Simulation summary

We ran r²SCAN+rVV10 on MgLaRhSi2 in I-4m2, tetragonal and found that its electronic DOS in a window of about ±0.2 eV centered on the Fermi energy is 0.384 states/eV per atom.
We ran PBEsol on Ni2B in I4/mcm, tetragonal and found that its electronic DOS in a window of about ±0.2 eV centered on the Fermi energy is 0.607 states/eV per atom.
When TiNb2Mo in Fm-3m, cubic is calculated with r²SCAN+rVV10, the electronic DOS in a window of about ±0.2 eV centered on the Fermi energy is 1.439 states/eV per atom and the avg. Fermi velocity v_F is 4.572 10⁵ m/s.
When In4N3Sb in Pmm2, orthorhombic is calculated with MS-PBEl, the electronic DOS in a window of about ±0.2 eV centered on the Fermi energy is 0.168 states/eV per atom.
When CGe7 in Pmm2, orthorhombic is calculated with rSCAN, the electronic DOS in a window of about ±0.2 eV centered on the Fermi energy is 0.049 states/eV per atom.
We ran PBEsol on NiZnAl in Imma and found that its electronic DOS in a window of about ±0.2 eV centered on the Fermi energy is 0.363 states/eV per atom, its Hill shear modulus is 64.10 GPa, its Young's modulus (Voigt–Reuss–Hill average) is 163.2 GPa, its ν (Hill average) is 0.273, its polycrystalline longitudinal sound velocity is 5.988 km s⁻¹ and its S-wave velocity of the polycrystalline material is 3.346 km s⁻¹.
We ran SOGGA on Ta3HfC4 in Pmmm, orthorhombic and found that its electronic DOS in a window of about ±0.2 eV centered on the Fermi energy is 0.312 states/eV per atom.
We ran r2SCAN on NbGe2 in Fddd, orthorhombic and found that its electronic DOS in a window of about ±0.2 eV centered on the Fermi energy is 0.339 states/eV per atom, its direction-averaged Drude plasma frequency is 3.650 eV and its product of resistivity and electron mean free path, averaged over directions is 20.43 10⁻¹⁶ Ω m².
We ran OFR2 on CsCl-type CoSi in Pm-3m (+6.75% shear strain between [001] and [110]) and found that its electronic DOS in a window of about ±0.2 eV centered on the Fermi energy is 0.796 states/eV per atom, its avg. Fermi velocity v_F is 2.320 10⁵ m/s, its spin polarisation of the electronic states near the Fermi level is -67.84 %, its maximum site-projected spin moment is 0.688 Bohr magnetons, its energy difference ΔE with respect to the unstrained lattice is 13.96 meV per atom and its shearing stress is 6.413 GPa.
We ran HSE06 on Ti2AgAl3 in Cmmm, orthorhombic (-0.75% biaxial strain in the (010) plane) and found that its electronic DOS in a window of about ±0.2 eV centered on the Fermi energy is 0.279 states/eV per atom, its energy difference ΔE with respect to the unstrained lattice is 1.264 meV per atom and its mean in-plane stress σ_∥ (positive = tensile) is -1.664 GPa.
When LiAu2Sn in Fm-3m, cubic is calculated with mBEEF, the electronic DOS in a window of about ±0.2 eV centered on the Fermi energy is 0.264 states/eV per atom.
We ran PBEsol on MnPd5 in P-62m, hexagonal (remark: not the ground state) and found that its electronic DOS in a window of about ±0.2 eV centered on the Fermi energy is 1.357 states/eV per atom, its spin polarisation of the electronic states near the Fermi level is 21.16 %, its Hill shear modulus is 52.70 GPa, its Young's modulus (Voigt–Reuss–Hill average) is 144.3 GPa, its elastic constant C11 is 254.2 GPa and its elastic constant C12 is 162.9 GPa.
When SrAgZnGa in R3m, rhombohedral is calculated with r2SCAN, the electronic DOS in a window of about ±0.2 eV centered on the Fermi energy is 0.480 states/eV per atom and the avg. Fermi velocity v_F is 5.816 10⁵ m/s.
When ZrCoNiSi2 in I-4m2, tetragonal (-2% uniaxial strain along [001]) is calculated with r2SCAN, the electronic DOS in a window of about ±0.2 eV centered on the Fermi energy is 0.366 states/eV per atom, the spin polarisation of the electronic states near the Fermi level is 8.77 %, the maximum site-projected spin moment is 1.011 Bohr magnetons, the energy difference ΔE with respect to the unstrained lattice is 3.802 meV per atom and the longitudinal stress in uniaxial tension (+) or compression (−) is -4.600 GPa.
We ran HSEsol on C54 TiSi2 in Fddd (+2.4% uniaxial strain along [100]) and found that its electronic DOS in a window of about ±0.2 eV centered on the Fermi energy is 0.265 states/eV per atom, its energy difference ΔE with respect to the unstrained lattice is 7.471 meV per atom and its longitudinal stress in uniaxial tension (+) or compression (−) is 7.319 GPa.
We ran PBEsol on Ti2IrNi3 in R-3m, rhombohedral and found that its electronic DOS in a window of about ±0.2 eV centered on the Fermi energy is 1.248 states/eV per atom, its Hill shear modulus is 103.7 GPa, its Young's modulus (Voigt–Reuss–Hill average) is 269.5 GPa, its elastic constant C11 is 369.0 GPa, its elastic constant C12 is 148.7 GPa and its elastic constant C13 is 156.4 GPa.
We ran r2SCAN on HfAgZn2 in Fm-3m, cubic and found that its electronic DOS in a window of about ±0.2 eV centered on the Fermi energy is 0.432 states/eV per atom and its avg. Fermi velocity v_F is 5.573 10⁵ m/s.
When ScTi2N2 in Immm, orthorhombic is calculated with LDA, the electronic DOS in a window of about ±0.2 eV centered on the Fermi energy is 0.560 states/eV per atom.
When Pd2Tl3 in P-3m1, trigonal (-2.4% biaxial strain in the (10-10) plane) is calculated with TM, the electronic DOS in a window of about ±0.2 eV centered on the Fermi energy is 0.289 states/eV per atom, the energy difference ΔE with respect to the unstrained lattice is 10.62 meV per atom and the mean in-plane stress σ_∥ (positive = tensile) is -3.165 GPa.
We ran r2SCAN on In3AlPSb3 in P3m1 (on the lattice of In3AlPAs3) and found that its electronic DOS in a window of about ±0.2 eV centered on the Fermi energy is 0.054 states/eV per atom.
When rhombohedral Bi is calculated with WC+SOC, the electronic DOS in a window of about ±0.2 eV centered on the Fermi energy is 0.106 states/eV per atom.
We ran HSE06 on TiRh2 in Cmmm (+1% biaxial strain in the (001) plane) and found that its electronic DOS in a window of about ±0.2 eV centered on the Fermi energy is 0.467 states/eV per atom, its energy difference ΔE with respect to the unstrained lattice is 2.933 meV per atom and its mean in-plane stress σ_∥ (positive = tensile) is 3.369 GPa.
We ran PBEsol on Fe7Al2 in P-3m1 (+3.6% biaxial strain in the (0001) plane) and found that its electronic DOS in a window of about ±0.2 eV centered on the Fermi energy is 0.773 states/eV per atom, its spin polarisation of the electronic states near the Fermi level is -19.07 %, its maximum site-projected spin moment is 2.435 Bohr magnetons, its energy difference ΔE with respect to the unstrained lattice is 32.70 meV per atom and its mean in-plane stress σ_∥ (positive = tensile) is 12.44 GPa.
We ran LDA on Ga2NSb in Pmc2_1, orthorhombic and found that its electronic DOS in a window of about ±0.2 eV centered on the Fermi energy is 0.208 states/eV per atom.